formula	space group	method	remark	net spin moment [Bohr magnetons per atom]
CaFO3V	C2/m, No. 12	r²SCAN	-	0.00
BiNi2O6Ti	R3, No. 146	r²SCAN+U+rVV10	the magnetic order is undecided	0.00
CoCu2Ni2	P4/nmm, No. 129	r²SCAN	the magnetic order is undecided	0.62
AgCSc	I4/mmm, No. 139	r²SCAN	-	0.00
BiTa2S7	I4/mcm	r²SCAN+rVV10	-	0.00
CdIn2Sb4Sn	Pmn21, No. 31	r²SCAN+rVV10	-	0.00
Mo2FeB2	P4/mbm	r²SCAN	-	0.00
molybdenum mononitride	P3m1, No. 156	r²SCAN	-	0.00
IrMnNiSnV4	R-3m, No. 166	r²SCAN	the magnetic order is undecided	0.01
CaLu6O12Sn	R3, No. 146	HSE06	-	0.00
La2PdS5	P21	r²SCAN+rVV10	-	0.00
O3TiV	Pnma, No. 62	r²SCAN+U	-	0.60
AsGeNi4	Pnma, No. 62	r²SCAN	-	0.00
Cu2RhSc	Pma2, No. 28	r²SCAN	-	0.00
Mn3Ni	P63/mmc, No. 194	r²SCAN	-	0.89
CoPdAu6	Fm-3m	PBEsol	-	0.00
Au	Fm-3m	r²SCAN	-	0.00
AgBaInP2	I-4m2, No. 119	HSEsol	-	0.00
Al2Ni2SiY	P6/mmm, No. 191	r²SCAN	-	0.00
NiGaF5	Pnna	r²SCAN+U	the magnetic order is undecided	0.29
MgS3Zr	R-3, No. 148	r²SCAN	-	0.00
BaO5SiTc	Pnnm, No. 58	r²SCAN	-	0.00
As4Bi3Sc	Pmn21, No. 31	r²SCAN+rVV10	-	0.00
Zr3VB8	P6/mmm	r²SCAN	-	0.00
Cu2GeMoO6	P-1, No. 2	r²SCAN	-	0.00
As4CoNi3Sc	P63/mmc, No. 194	r²SCAN+rVV10	-	0.00
NbNi2O5	P1, No. 1	r²SCAN+U	the magnetic order is undecided	0.00
CaNi5N4	P-4m2	r²SCAN	-	0.24
O6Ru2W	P2/c, No. 13	r²SCAN	-	0.00
BiSbSe4	Cm	r²SCAN+rVV10	-	0.00
ordered In0.5Ga1.5S3	P-31m, No. 162	r²SCAN+rVV10	-	0.00
Cu2HfRuS5	P63/mmc, No. 194	r²SCAN+rVV10	-	0.00